Calculated properties

Task: estimate the DFT (LDA) result for Ti2VAu (space group P42/mmc).
Answer: mass per unit volume 9.64 g/cm^3 and Fermi-level density of states 0.74 per eV per atom

Q: What does optB86b-vdW give for 1T-TiS2 (space group P-3m1)?
A: The mass per unit volume is 3.29 g/cm^3 and the Fermi-level density of states is 0.13 per eV per atom.
When it is measured, the density is 3.22 g/cm³ (293 K).

Task: estimate the DFT-r2SCAN result for CaZnP2 (space group P4/mmm).
Answer: mass per unit volume 3.35 g/cm^3, energy above the lowest-energy combination of other phases 738 meV per atom, E_coh per atom 2.73 eV per atom and Fermi-level density of states 0.59 per eV per atom

Task: estimate the r²SCAN+rVV10 result for NaSnBr3 (sodium tin tribromide) (space group R3c, #161).
Answer: mass per unit volume 3.91 g/cm^3, energy above the lowest-energy combination of other phases 32 meV per atom and E_coh per atom 3.00 eV per atom